crystal  system  theory  remark  result
amorphous InGaZnO$_{4}$ with a low mass density of 5.24 g cm⁻³  In atom (bonded to 4 O; to 5 O without the defect; 3.81 Å from the defect) at interstitial H (charge +1; as a hydroxyl; nearest metals Zn at 2.5 Å, In at 2.7 Å, Zn at 3.0 Å, Zn at 3.1 Å and Ga at 3.4 Å)  LAK on r2SCAN geometries  such values missed their lab check, which had only other elements; a learned potential made the glass; includes a lasting rearrangement of the glass  quadrupole coupling C_Q of ¹¹⁵In 320 MHz
amorphous oxide of In and Ga in the atomic ratio 1:1  In atom (bonded to 6 O; to 7 O without the defect; 2.05 Å from the defect) at an O vacancy (charge +2; the missing O was bonded to 3 In and 1 Ga; nearest metals In at 2.0 Å, In at 2.1 Å, Ga at 2.3 Å, In at 2.5 Å and Ga at 3.3 Å)  r2SCAN  such values missed their lab check, which had only other elements; a learned potential made the glass  quadrupole coupling C_Q of ¹¹⁵In 147 MHz; field-gradient asymmetry η 0.34
In-Ga-Zn oxide (amorphous, 1:2:1 metal atomic ratio)  In atom (neighbours O at 2.08, 2.15, 2.19, 2.42 and 2.61 Å; H at 1.75 Å; nearest metal Ga at 2.99 Å; 1.75 Å from the defect) at interstitial H (charge -1; as H on metal; nearest metals In at 1.7 Å, Ga at 1.8 Å, Ga at 2.5 Å, Zn at 3.1 Å and Ga at 3.4 Å)  HSE06 on r2SCAN geometries  such values missed their lab check, which had only other elements; a learned potential made the glass; usually not the lowest form at this charge; includes a lasting rearrangement of the glass  quadrupole coupling C_Q of ¹¹⁵In -433 MHz; field-gradient asymmetry η 0.77
amorphous oxide of In and Zn in the atomic ratio 1:3  In atom (bonded to 6 O; to 5 O without the defect; 3.59 Å from the defect) at an O vacancy holding one H (charge -1; as H on metal; the missing O was bonded to 3 In and 1 Zn; nearest metals In at 1.6 Å, In at 2.0 Å, Zn at 2.3 Å, In at 2.7 Å and In at 3.6 Å)  LAK on r2SCAN geometries  such values missed their lab check, which had only other elements; a learned potential made the glass; it may ionize in a larger cell; metals trap two of the electrons, and in HSE06 such forms are almost never as stable as charge +1; the sign means little, as η is near 1  quadrupole coupling C_Q of ¹¹⁵In -219 MHz
amorphous oxide of In and Ga in the atomic ratio 2:1  In atom (with a share of the trapped electrons; neighbours O at 2.22, 2.26, 2.28 and 2.49 Å; nearest metal Ga at 2.80 Å; 2.67 Å from the defect) at interstitial H (charge -1; as a hydroxyl; nearest metals Ga at 2.5 Å, In at 2.7 Å, In at 2.8 Å, In at 3.0 Å and In at 3.1 Å)  LAK on r2SCAN geometries  such values missed their lab check, which had only other elements; a learned potential made the glass; it may ionize in a larger cell; metals trap two of the electrons, and in HSE06 such forms are almost never as stable as charge +1; includes a lasting rearrangement of the glass  quadrupole coupling C_Q of ¹¹⁵In 377 MHz; field-gradient asymmetry η 0.68
amorphous oxide of In and Ga in the atomic ratio 1:2  In atom (bonded to 5 O at 2.09 to 2.18 Å), quenched, defect-free, sample ID 5  r2SCAN  such values missed their lab check, which had only other elements; a learned potential made the glass  quadrupole coupling C_Q of ¹¹⁵In 178 MHz; field-gradient asymmetry η 0.75
amorphous oxide of In and Ga in the atomic ratio 3:1  In atom (bonded to 5 O; to 6 O without the defect; 2.33 Å from the defect) at interstitial H (charge -1; as a hydroxyl; nearest metals In at 2.3 Å, In at 2.4 Å, In at 2.7 Å, In at 2.9 Å and In at 2.9 Å)  HSE06 on r2SCAN geometries  such values missed their lab check, which had only other elements; a learned potential made the glass; metals trap two of the electrons, and in HSE06 such forms are almost never as stable as charge +1  quadrupole coupling C_Q of ¹¹⁵In 179 MHz
amorphous In-Zn oxide (In:Zn = 5:1)  In atom (bonded to 6 O at 2.04 to 2.27 Å), defect-free, quenched sample 4  HSE06 on r2SCAN geometries  such values missed their lab check, which had only other elements; a learned potential made the glass; the sign means little, as η is near 1  quadrupole coupling C_Q of ¹¹⁵In -203 MHz